Simulation summary

formula & theory & result \\
\hline
GaInAs2 at a strain of −2% & VASP (mBJ) & radiative recombination coefficient B 0.759 10⁻¹⁰ cm³/s; log₁₀ C_n (direct Auger) -29.81 cm⁶/s; log₁₀ C_hhe (direct) -28.04 cm⁶/s; min(E_X, E_L) − E_Γ 0.453 eV \\
Ga3InAs4 at a strain of +1.5% & VASP (HSE06, coarse mesh) & radiative recombination coefficient B 1.10 10⁻¹⁰ cm³/s; log₁₀ C_n (direct Auger) -30.09 cm⁶/s; log₁₀ C_hhe (direct) -27.98 cm⁶/s; min(E_X, E_L) − E_Γ 0.586 eV \\
GaIn3As3Sb at a strain of −0.5% & VASP (HSE06, coarse mesh) & radiative recombination coefficient B 0.222 10⁻¹⁰ cm³/s; log₁₀ C_hhe (direct) -26.28 cm⁶/s; min(E_X, E_L) − E_Γ 0.536 eV \\
Ga2AsSb at −1.2% strain & VASP (mBJ) & radiative recombination coefficient B 0.602 10⁻¹⁰ cm³/s; log₁₀ C_n (direct Auger) -31.28 cm⁶/s; min(E_X, E_L) − E_Γ 0.0374 eV \\
GaIn3As4 at a strain of −2% & VASP (HSE06, coarse mesh) & radiative recombination coefficient B 0.881 10⁻¹⁰ cm³/s; log₁₀ C_n (direct Auger) -28.54 cm⁶/s; min(E_X, E_L) − E_Γ 0.533 eV \\
Ga3InSb4 at −2% strain & VASP (mBJ) & radiative recombination coefficient B 0.545 10⁻¹⁰ cm³/s; log₁₀ C_hhe (direct) -26.87 cm⁶/s; min(E_X, E_L) − E_Γ 0.225 eV \\
In2AsP at a strain of +0.6% & VASP (HSE06, coarse mesh) & radiative recombination coefficient B 0.566 10⁻¹⁰ cm³/s; log₁₀ C_n (direct Auger) -30.08 cm⁶/s; min(E_X, E_L) − E_Γ 0.979 eV \\
GaIn3As2P2 at a strain of −1.2% & VASP (mBJ) & radiative recombination coefficient B 0.423 10⁻¹⁰ cm³/s; log₁₀ C_n (direct Auger) -29.57 cm⁶/s; min(E_X, E_L) − E_Γ 0.321 eV \\